Computed values

Within r2SCAN, Hf on Ni's site in NiAl (Pm-3m) (remark: not checked against measurements) is found to have a dissolution energy of Hf with elemental bulk Hf and Ni as reference states of 2.92 eV.
One H2O molecule in amorphous Ta2O5 (at one cell's lowest site, centred 2.45 Å from the nearest atom of the undisturbed glass, closest contact H to O 1.88 Å) was studied in rev-vdW-DF2 on r²SCAN+rVV10 geometries (remark: not checked against measurements; a learned potential made the glass; for the intact gas, which may also react with the glass), where its dissolution energy (referenced to the free gas, negative if favorable) equals -0.75 eV.
amorphous Si₄O₅N₂ with one added Y atom (net charge +3, Fermi energy at midgap, cell average over ground-state sites) was studied in r2SCAN (remark: not checked against measurements; a learned potential made the glass), where its solution energy relative to bulk Y equals 0.86 eV and its solution energy relative to a free yttrium atom equals -3.25 eV.
amorphous Ti₃₇Al₂₇C₃₆ with one added K atom (atom relaxed after insertion at the largest voids, unweighted mean over sites) was studied in PBEsol on r²SCAN geometries (remark: not checked against measurements; a learned potential made the glass; the glass settled further at some sites), where its solution energy relative to bulk K equals 2.75 eV.
Ru on W's site in WSi2 (I4/mmm) (rich limits set by the pure elements or spontaneous vacancies, ignoring other compounds) was studied in optB86b-vdW on r²SCAN geometries (remark: not checked against measurements; may not be converged with the cell's size), where its heat of solution of bulk ruthenium at the W-rich limit equals 0.42 eV and its heat of solution of bulk ruthenium at the Si-rich limit equals -0.50 eV.
Within PBEsol on r²SCAN geometries, the Ru_{Si} defect in titanium carbosilicide (P6₃/mmc) (remark: not checked against measurements) is found to have a dissolution energy of Ru with elemental bulk Ru and Si as reference states of 1.43 eV.
F bound to the Si vacancy in dipalladium silicide (P6̄2m) (the lowest of the inequivalent Si sites, F next to 1 Si, host Si displaced off the lattice sites, including the vacancy's formation, F taken from F2 gas, removed Si referred to the pure element) was studied in RPBE on rescaled r²SCAN geometries (remark: not checked against measurements), where its dissolution energy neglecting zero-point vibrations equals 0.61 eV and its E_sol incl. r2SCAN ZPE equals 0.63 eV.
Within PBEsol on rescaled r²SCAN geometries, the Cᵢ defect in dinickel silicide (Pnma) (ground-state configuration, C adjacent to 2 Si and 4 Ni, for CH₄ reacting to give dissolved C and free H₂) (remark: not checked against measurements) is found to have a dissolution energy neglecting zero-point vibrations of 4.09 eV and an E_sol incl. r2SCAN ZPE of 3.57 eV.
Within rev-vdW-DF2 on r²SCAN+rVV10 geometries, one triplet O2 molecule in normal-density amorphous SiO₂ generated by bond switching (most favorable site in one cell, center to nearest glass atom 3.07 Å before insertion, shortest contact after insertion 2.97 Å for O–O) (remark: not checked against measurements; the glass is a bond-switching model; the search can miss sites where the gas takes an electron or reacts) is found to have a dissolution energy (referenced to the free gas, negative if favorable) of -0.24 eV.
an extra Ca atom in hydrogenated amorphous carbon (a-C:H) with 36% H (charge 0, mean over cells' lowest sites) was studied in HSE06 on r²SCAN geometries (remark: not checked against measurements; the glass is a bond-switching model; the glass settled further in some cells; charge or spin leaves the guest in some cells; an electronic state is unsure), where its solution energy relative to a free calcium atom equals -0.77 eV.
Within rev-vdW-DF2 on r²SCAN+rVV10 geometries, one H2 molecule in amorphous Al3O3N (at one cell's lowest site, centred 2.27 Å from the nearest atom of the undisturbed glass, closest contact H to O 2.07 Å) (remark: not checked against measurements; a learned potential made the glass; for the intact gas, which may also react with the glass) is found to have a dissolution energy (referenced to the free gas, negative if favorable) of 0.44 eV.
amorphous LaAlO₃ with one added Zn atom (net charge +2, Fermi energy at midgap, cell average over ground-state sites) was studied in DD-PBE0 on r²SCAN geometries (remark: not checked against measurements; a learned potential made the glass), where its solution energy relative to a free zinc atom equals -1.88 eV.